CaNiSi in Pnma
functional: r2SCAN
modulus of rigidity (G): 39 GPa
modulus of elasticity in tension: 102 GPa

K₆MnSe₄ in P6₃mc
functional: r²SCAN+rVV10
modulus of rigidity (G): 11 GPa
modulus of elasticity in tension: 28 GPa

Ta2Co3Si in R-3m
functional: r2SCAN
modulus of rigidity (G): 145 GPa
modulus of elasticity in tension: 367 GPa

Pb₂Mn₅O₁₂ in P1̄
functional: r²SCAN+U+rVV10
modulus of rigidity (G): 37 GPa
modulus of elasticity in tension: 94 GPa

BiSb₃O₆ in Pnma
functional: r2SCAN
modulus of rigidity (G): 15 GPa
modulus of elasticity in tension: 37 GPa

FeAlSi₄O₁₁ in P1
functional: r²SCAN+U
modulus of rigidity (G): 28 GPa
modulus of elasticity in tension: 71 GPa

Cu₂ZnSiTeSe₃ in Cm
functional: r2SCAN
modulus of rigidity (G): 30 GPa
modulus of elasticity in tension: 79 GPa

beta-NaFeO2-type ZnGeN₂
functional: r2SCAN
modulus of rigidity (G): 104 GPa
modulus of elasticity in tension: 262 GPa